crystal  symmetry  functional  density of states within about 0.2 eV of the Fermi level [states/eV per atom]
BiBrW  P6̄m2  DFT-LDA  0.846